Computed values

HISS run on CaF2 in Pnma, Ba substituting for Ca, 12.5% Ba finished: calculated max. energy gap near E_F = 10.71 eV, calculated E_LUMO − E_HOMO = 10.71 eV; vs measured: undoped CaF2 (Fm-3m): band gap = 12.6 eV
r2SCAN+rVV10 run on Sc6NiZn5 in Cmmm finished: density of states within about 0.4 eV of the Fermi energy = 0.671 states/eV per atom